Within PBEsol, harmonic, B2 SrTe is found to have a lowest optical phonon at Γ (negative if imaginary) by PBEsol of 79 cm⁻¹, a highest phonon at Γ without the LO shift by PBEsol of 79 cm⁻¹, a lowest phonon among the waves that double the cell (negative if imaginary) by PBEsol of -53 cm⁻¹, a most imaginary phonon (negative, or 0 if there is none) by PBEsol of -53 cm⁻¹ and a top of the phonon spectrum by PBEsol of 150 cm⁻¹.
Sr4HfTiO8 in Cmmm was studied in PBEsol, harmonic, where its lowest optical phonon at Γ (negative if imaginary) by PBEsol equals -76 cm⁻¹, its highest phonon at Γ without the LO shift by PBEsol equals 840 cm⁻¹, its lowest phonon among the waves that double the cell (negative if imaginary) by PBEsol equals -77 cm⁻¹, its most imaginary phonon (negative, or 0 if there is none) by PBEsol equals -77 cm⁻¹ and its top of the phonon spectrum by PBEsol equals 840 cm⁻¹.